First-principles data

| Formula | Symmetry | System | Method | Remark | Result | experiment |
|---|---|---|---|---|---|---|
| ZrGe | Pnma | - | DFT-r2SCAN | - | mean phonon frequency (Zr) 172 cm-1; mean phonon frequency (Ge) 183 cm-1 | - |
| orthorhombic Au2BaP4 | Fddd, orthorhombic | hole-type charge carriers | r2SCAN + spin-orbit coupling | The undoped crystal's own electrons and holes change the coefficient by 10 μV/K or more up to 10¹⁸ per cm³ at 600 K and up to 10¹⁹ at 900 K, and the second set's often at heavier doping and lower temperature too. Those values hang on the gap, and on giving electrons and holes the same relaxation time. r2SCAN usually makes a gap too narrow. HSE06 gives these bands a gap of 0.75 eV | highest power factor over relaxation time (300 K) 18 ×10¹⁰ W/(m K² s); highest power factor over relaxation time (600 K) 35 ×10¹⁰ W/(m K² s); highest power factor over relaxation time (900 K) 50 ×10¹⁰ W/(m K² s) | - |
| monoclinic Cu2F5 | C2/c, monoclinic | - | DFT-r2SCAN | - | rms displacement at 298 K (Cu, a) 0.082 Å; rms displacement at 298 K (Cu, b) 0.076 Å; rms displacement at 298 K (Cu, c) 0.071 Å; rms displacement at 298 K (F, a) 0.111 Å; rms displacement at 298 K (F, b) 0.098 Å; rms displacement at 298 K (F, c) 0.097 Å | - |
| rhombohedral HgSSeZn | R3m, rhombohedral | - | r2SCAN+rVV10 | - | nearest neighbours (Zn–S) 2.31 Å; nearest neighbours (Zn–Se) 2.47 Å; nearest neighbours (Hg–S) 2.54 Å | - |
| TiPt8 | I4/mmm | - | PBEsol + spin-orbit coupling | - | plasma energy (a) 4.5 eV; plasma energy (c) 5.1 eV | - |
| Ca3SbN | Pm-3m | - | DFT-r2SCAN | - | electron Frohlich coupling 0.729; electron polaron binding 29 meV; electron polaron mass 0.30 m_e; hole Frohlich coupling 0.711; hole polaron binding 28 meV; hole polaron mass 0.32 m_e | - |
| rhombohedral MgS | R3m, rhombohedral | at T = 300 K | DFT-r2SCAN | - | frequency below which heat is carried (50%) 92 cm-1; frequency below which heat is carried (90%) 177 cm-1 | - |
| WO3 | P21/c | electrons | HSE06 + spin-orbit coupling | - | Seebeck coefficient at 900 K (doping 1e+18 per cm³) -688 μV/K; Seebeck coefficient at 900 K (doping 1e+19 per cm³) -490 μV/K; Seebeck coefficient at 900 K (doping 1e+20 per cm³) -292 μV/K; Seebeck coefficient at 900 K (doping 1e+21 per cm³) -117 μV/K | - |
| half-Heusler BiNiY | F-43m, cubic | - | DFT-r2SCAN | - | largest shear thickness coupling k2 0.6 %; largest clamped film e31f 0.29 C/m²; largest harvesting figure 0.4 GPa | - |
| rhombohedral DyKS2 | R-3m, rhombohedral | free carriers (electrons) | r2SCAN + spin-orbit coupling | - | Seebeck coefficient at 600 K (doping 1e+18 per cm³) -626 μV/K; Seebeck coefficient at 600 K (doping 1e+19 per cm³) -429 μV/K; Seebeck coefficient at 600 K (doping 1e+20 per cm³) -236 μV/K; Seebeck coefficient at 600 K (doping 1e+21 per cm³) -84 μV/K | - |
| orthorhombic Au3In3Sr | Pmmn, orthorhombic | - | PBEsol + spin-orbit coupling | - | phonon energy below which half of the resistivity at 77 K lies 6.2 meV | - |
| triclinic Bi4O11Ta2 | P-1, triclinic | free carriers (electrons) | HSE06 + spin-orbit coupling | - | highest power factor over relaxation time (300 K) 7.3 ×10¹⁰ W/(m K² s); highest power factor over relaxation time (600 K) 9.9 ×10¹⁰ W/(m K² s); highest power factor over relaxation time (900 K) 11 ×10¹⁰ W/(m K² s) | - |
| tetragonal GaNbO6Sr2 | I4/m, tetragonal | - | DFT-r2SCAN | - | highest mode slope 6.2 cm-1/GPa; highest mode Gruneisen parameter 1.31; least Gruneisen parameter of modes from 50 cm-1 0.75; bulk modulus 177 GPa | - |
| huanghoite-(Ce) (BaC2CeFO6) | - | - | DFT-HSE06 | - | electronic permittivity 3.06; refractive index 1.75; birefringence 0.208; reflectance below the gap 0.074; electronic polarisability 13.8 Å³ per formula unit | refractive index 1.765 (huanghoite, at 589 nm, in the basal plane) |
| sarcopside Fe3O8P2 | P21/c, monoclinic | at T = 600 K | r2SCAN+U | - | median free path (heat carriers) 14 nm; median speed (heat carriers) 3.0 km/s; median lifetime (heat carriers) 3.6 ps | - |
| anti-bixbyite Mg3N2 | - | free carriers (electrons) | r2SCAN + spin-orbit coupling | - | highest power factor over relaxation time (300 K) 1.9 ×10¹⁰ W/(m K² s); highest power factor over relaxation time (600 K) 5.1 ×10¹⁰ W/(m K² s); highest power factor over relaxation time (900 K) 9.2 ×10¹⁰ W/(m K² s) | - |
| ilmenite-type NiO3Ti | - | Ni 2p core electrons, reference: NiAl, in space group 221 | DFT-r2SCAN | - | binding energy from the valence band top 853.29 eV; binding energy shift 0.49 eV; initial state part of the shift -0.80 eV; screening part of the shift 1.29 eV | - |
| MgInAlSe4 | I-4 | at 600 K | r2SCAN+rVV10 | - | median free path (heat carriers) 45 nm; median speed (heat carriers) 2.0 km/s; median lifetime (heat carriers) 19 ps | - |
| orthorhombic AlPS4 | P222, orthorhombic | - | r2SCAN+rVV10 | - | highest phonon frequency 604 cm-1; highest longitudinal phonon frequency at gamma 604 cm-1 | - |
| monoclinic Ca2P2Se6 | P21/c, monoclinic | at T = 300 K | DFT-r2SCAN | - | median free path (heat carriers) 19 nm; median speed (heat carriers) 2.0 km/s; median lifetime (heat carriers) 8.8 ps | - |
| NH4FePO4·H2O | Pc | - | r2SCAN+U+rVV10 and HSE06 | - | largest harvesting figure 2.6 GPa | - |
| full-Heusler AlFe2Ta | - | - | DFT-r2SCAN | - | isochoric specific heat at 298 K 0.272 J/(g K) | - |
| GaAlSb2 | P-4m2 | - | r2SCAN+rVV10 | without LO-TO splitting | top optical phonon 333 cm⁻¹ | - |
| rhombohedral I2La2Te | R-3m, rhombohedral | - | r2SCAN+rVV10 | - | vibrational free energy (50 K) 15 meV/atom; vibrational free energy (100 K) 7 meV/atom; vibrational free energy (200 K) -26 meV/atom; vibrational free energy (298 K) -70 meV/atom; vibrational free energy (600 K) -252 meV/atom; vibrational free energy (1000 K) -552 meV/atom | - |
| monoclinic AgGaSeTe | Cc, monoclinic | - | DFT-r2SCAN | - | powder d 88.6 pm/V; largest d with pump and harmonic polarised alike 147 pm/V; Miller ratio 0.180 pm/V | - |
| orthorhombic CaGa2O4 | Pna21, orthorhombic | - | DFT-r2SCAN | - | largest Pockels coefficient 1.00 pm/V; largest n3r 6.10 pm/V; largest n3r over the permittivity along the field 0.54 pm/V | - |
| rhombohedral Hf3S8Zr | R-3m, rhombohedral | - | r2SCAN+rVV10 | without LO-TO splitting | top optical phonon 337 cm⁻¹ | - |
| AuAlSe2 | Ibam | - | r2SCAN+rVV10 and r2SCAN | - | electron Frohlich coupling 0.240; electron polaron binding 10 meV; electron polaron mass 0.30 m_e; hole Frohlich coupling 0.257; hole polaron binding 11 meV; hole polaron mass 0.32 m_e | - |
| orthorhombic GeLi2O3 | Cmc21, orthorhombic | - | DFT-r2SCAN | signs depend on the cell's orientation | ions' part of the Pockels coefficient (r33) 1.60 pm/V; ions' part of the Pockels coefficient (r42) -0.49 pm/V; ions' part of the Pockels coefficient (r13) 0.00 pm/V; ions' part of the Pockels coefficient (r23) -0.05 pm/V; ions' part of the Pockels coefficient (r51) -0.26 pm/V | - |
| K2AlF5 | P4/mmm | holes | HSE06 + spin-orbit coupling | The holes are so heavy that they may hop rather than move in bands, which the calculation assumes | Seebeck coefficient at 900 K (doping 1e+18 per cm³) 835 μV/K; Seebeck coefficient at 900 K (doping 1e+19 per cm³) 637 μV/K; Seebeck coefficient at 900 K (doping 1e+20 per cm³) 438 μV/K; Seebeck coefficient at 900 K (doping 1e+21 per cm³) 238 μV/K | - |
| tetragonal Be2P4SiSn | I-4, tetragonal | at T = 600 K | DFT-r2SCAN | - | lattice thermal conductivity (a) 20 W/(m K); lattice thermal conductivity (b) 20 W/(m K); lattice thermal conductivity (c) 16 W/(m K) | - |
| rhombohedral CoF6Zn | R-3, rhombohedral | at T = 600 K | r2SCAN+U | - | frequency below which heat is carried (50%) 61 cm-1; frequency below which heat is carried (90%) 150 cm-1 | - |